First-principles data

In16SnSe8S15 (space group Cm, No. 8), (20-1) slab / r2SCAN (remark: perhaps lowered by a distortion) / E_surf: 0.33 J/m²